DFT results

MgZrN<sub>2</sub> in R-3m, (0001) in-plane biaxial strain of -1% / DFT (r2SCAN) / perpendicular strain ε<sub>⊥</sub> along the (0001) normal: 0.372 %
TiPt2S2Se4 in P3m1, -0.5% biaxial strain in the (0001) plane / r2SCAN+D3(BJ) / perpendicular strain ε<sub>⊥</sub> along the (0001) normal: 0.799 %
TiMoGeC<sub>3</sub> in P3m1, (0001) in-plane biaxial strain of +0.8% / DFT (r2SCAN) / perpendicular strain ε<sub>⊥</sub> along the (0001) normal: -0.712 %
ScIn<sub>2</sub>N<sub>3</sub> in P-3m1, (0001) in-plane biaxial strain of -0.5% / DFT (r2SCAN) / perpendicular strain ε<sub>⊥</sub> along the (0001) normal: 0.261 %
SiGe in P-3m1, -0.75% biaxial strain in the (0001) plane / hybrid DFT (HSE06) / perpendicular strain ε<sub>⊥</sub> along the (0001) normal: 0.221 %
Cd4Zn3S6Se in R3m, -0.5% biaxial strain in the (0001) plane / hybrid DFT (HSE06) / perpendicular strain ε<sub>⊥</sub> along the (0001) normal: 0.356 %
CuPt-ordered GaP<sub>0.5</sub>As<sub>0.5</sub>, (0001) in-plane biaxial strain of +0.5% / DFT (r2SCAN) / perpendicular strain ε<sub>⊥</sub> along the (0001) normal: -0.210 %
zirconium disulfide in R-3m, (0001) in-plane biaxial strain of -1.5% / r2SCAN+D3(BJ) / perpendicular strain ε<sub>⊥</sub> along the (0001) normal: 0.855 %
NiCu<sub>2</sub>In<sub>4</sub> in R-3m, (0001) in-plane biaxial strain of +3% / DFT (r2SCAN) / perpendicular strain ε<sub>⊥</sub> along the (0001) normal: -3.127 %
Ti3Mo2Si2C7 in R3m, -1.5% biaxial strain in the (0001) plane / DFT (r2SCAN) / perpendicular strain ε<sub>⊥</sub> along the (0001) normal: 1.226 %
AlGaN2 in R3m, -1.6% biaxial strain in the (0001) plane / DFT (r2SCAN) / perpendicular strain ε<sub>⊥</sub> along the (0001) normal: 0.635 %
BeCd<sub>2</sub>Te<sub>3</sub> in P3m1, (0001) in-plane biaxial strain of -2.4% / DFT (r2SCAN) / perpendicular strain ε<sub>⊥</sub> along the (0001) normal: 1.592 %
ordered Ga<sub>0.2</sub>Al<sub>0.8</sub>As<sub>0.2</sub>Sb<sub>0.8</sub> in R3m, (0001) in-plane biaxial strain of +3% / DFT-PBEsol / perpendicular strain ε<sub>⊥</sub> along the (0001) normal: -1.655 %
rhombohedral nickel carbide, (0001) in-plane biaxial strain of +1.2% / DFT (r2SCAN) / perpendicular strain ε<sub>⊥</sub> along the (0001) normal: -1.302 %
TiZrTaSe<sub>6</sub> in P3m1, (0001) in-plane biaxial strain of -0.75% / r2SCAN+rVV10 / perpendicular strain ε<sub>⊥</sub> along the (0001) normal: 0.407 %
GaAl2P3 in P3m1, -1.2% biaxial strain in the (0001) plane / DFT (r2SCAN) / perpendicular strain ε<sub>⊥</sub> along the (0001) normal: 0.601 %
InGaPAs in R3m, -3% biaxial strain in the (0001) plane / hybrid DFT (HSE06) / perpendicular strain ε<sub>⊥</sub> along the (0001) normal: 1.560 %
PdAuIn<sub>2</sub> in P-3m1, (0001) in-plane biaxial strain of +1.5% / DFT (r2SCAN) / perpendicular strain ε<sub>⊥</sub> along the (0001) normal: -1.045 %
GeBi<sub>4</sub>Te<sub>7</sub> in P-3m1, (0001) in-plane biaxial strain of -3% / r2SCAN+rVV10 / perpendicular strain ε<sub>⊥</sub> along the (0001) normal: 3.244 %
ordered Mg<sub>0.5</sub>Cd<sub>0.5</sub>S<sub>0.5</sub>Se<sub>0.5</sub> in R3m, (0001) in-plane biaxial strain of -0.75% / DFT (r2SCAN) / perpendicular strain ε<sub>⊥</sub> along the (0001) normal: 0.613 %
GaBNAs in P-6m2, (0001) in-plane biaxial strain of -0.5% / r2SCAN+D3(BJ) / perpendicular strain ε<sub>⊥</sub> along the (0001) normal: 0.087 %
Sc<sub>2</sub>PbSnO<sub>6</sub> in R3, (0001) in-plane biaxial strain of +1% / hybrid DFT (HSE06) / perpendicular strain ε<sub>⊥</sub> along the (0001) normal: -0.871 %
ordered IrPTe<sub>0.75</sub>S<sub>0.25</sub> in R3, (0001) in-plane biaxial strain of -1.5% / hybrid DFT (HSE06) / perpendicular strain ε<sub>⊥</sub> along the (0001) normal: 1.081 %
SnSi2 in P3m1, +2.4% biaxial strain in the (0001) plane / DFT (r2SCAN) / perpendicular strain ε<sub>⊥</sub> along the (0001) normal: -0.971 %
PtCoO<sub>2</sub> in R-3m, (0001) in-plane biaxial strain of +2.4% / DFT (r2SCAN) / perpendicular strain ε<sub>⊥</sub> along the (0001) normal: -1.026 %
CaAl2C2 in P-3m1, -2.4% biaxial strain in the (0001) plane / DFT (r2SCAN) / perpendicular strain ε<sub>⊥</sub> along the (0001) normal: 0.896 %
Li<sub>2</sub>TaBiO<sub>6</sub> in R3, (0001) in-plane biaxial strain of +1% / DFT (r2SCAN) / perpendicular strain ε<sub>⊥</sub> along the (0001) normal: -0.654 %
V<sub>2</sub>GaC MAX phase, (0001) in-plane biaxial strain of +1.5% / DFT (r2SCAN) / perpendicular strain ε<sub>⊥</sub> along the (0001) normal: -1.161 %
ordered Sc<sub>0.5</sub>In<sub>0.5</sub>N in R3m, (0001) in-plane biaxial strain of -1% / DFT (r2SCAN) / perpendicular strain ε<sub>⊥</sub> along the (0001) normal: 0.752 %
trigonal Se in P3121, +3% biaxial strain in the (0001) plane / r2SCAN+D3(BJ) / perpendicular strain ε<sub>⊥</sub> along the (0001) normal: -1.177 %
CaScCu<sub>2</sub>Pb<sub>2</sub> in P-3m1, (0001) in-plane biaxial strain of +0.5% / DFT (r2SCAN) / perpendicular strain ε<sub>⊥</sub> along the (0001) normal: -0.656 %
InAl<sub>2</sub>P<sub>2</sub>Sb in P3m1, (0001) in-plane biaxial strain of +2.4% / DFT (r2SCAN) / perpendicular strain ε<sub>⊥</sub> along the (0001) normal: -1.151 %